Computed values

InGa₂As₃ (indium gallium arsenide) (I4̄m2), (100) surface plane, thickness t = 8.3 Å by RPBE => computed E_gap 1.10 eV
ordered BiSbSe₁.₅TeS₀.₅ (Cm) by DFT-HSE06 (remark: doubtful: the gap is so narrow that the bands may be crossed or inverted) => computed E_gap 0.03 eV
ordered Sn₀.₅Ge₀.₅Se₀.₅Te₀.₅ (Pm), 2D sheet, layer count 1 by rev-vdW-DF2 => computed E_gap 0.77 eV
ordered YSc₀.₅In₀.₅N₂ (I4/mmm) by BLYP => computed E_gap 0.48 eV
ScNbRu₂Si₂ (scandium niobium ruthenium silicide) (Pmn2₁) by RPBE => computed E_gap 0.00 eV
zinc-blende SiGe (F-43m) by DFT-PBE => computed E_gap 0.61 eV; vs expt.: Si0.5Ge0.5 (alloy, amorphous): optical gap 1.43 eV (film, hydrogenated a-Si,Ge:H, about 50 at.% Ge, magnetron sputtered, Tauc plot)
ordered Ga₀.₅Sc₁.₅BN₃ (Cm) by rSCAN => computed E_gap 2.03 eV
cotunnite-type BaH₂, (010) surface plane, thickness t = 4.1 Å by DFT-PBE => computed E_gap 2.72 eV
InAl₂As₃ (indium aluminum arsenide) (P3m1) by DFT-PBE => computed E_gap 0.87 eV
ordered AlAs₀.₂₅Sb₀.₇₅ (Pmm2) by DFT-r2SCAN => computed E_gap 1.15 eV
ordered Si₀.₅Ge₀.₅O₂ (F4̄3m) by DFT-PBEsol => computed E_gap 4.27 eV
TiCo2Al (P4/mmm), (110) surface, 8.3 Å film by vdW-DF-cx => computed E_gap 0.00 eV
La₂YScO₆ (lanthanum yttrium scandium oxide) (Cm) by DFT-PBE => computed E_gap 3.53 eV
hexagonal Li₃P (P6₃/mmc), (101̄0) surface plane, thickness t = 14.6 Å by DFT-PBEsol => computed E_gap 0.30 eV
ordered InP₀.₅Sb₀.₅ (R3̄m) by PBE+D4 => computed E_gap 0.00 eV
zinc-blende AlAs, (110) surface plane, thickness t = 14.1 Å by HSEsol => computed E_gap 1.49 eV; vs expt.: bulk AlAs (F-43m): band gap 2.16 eV (approximate)
thortveitite-type In₂Ge₂O₇ (C2/m) by PBE+D3(BJ) => computed E_gap 1.99 eV; vs expt.: band gap 4.43 eV
w-BN (P6₃mc), (101̄0) surface plane, thickness t = 4.4 Å by revPBE => computed E_gap 4.55 eV; vs expt.: bulk BN (hexagonal, P63/mmc): band gap 6.5 eV (approximate value)
MgY2NiCu (Cmmm) by DFT-PBEsol => computed E_gap 0.00 eV
Na₂BrF (P4/mmm) by HSE06@PBE => computed E_gap 5.82 eV
ordered K₀.₅Na₀.₅Ta₀.₅Nb₀.₅O₃ (F4̄3m) by GW (G0W0@PBE) => computed E_gap 3.02 eV
ordered Ga₀.₅Al₀.₅N (P4/mmm), (110) surface plane, thickness t = 8.3 Å by HSE06@PBE => computed E_gap 2.08 eV
ordered Mo₀.₂₅W₀.₇₅PBr, 2D sheet by DFT-HSE06 => computed E_gap 0.85 eV
AlIn5WO12 (P1) by DFT-PBEsol => computed E_gap 2.26 eV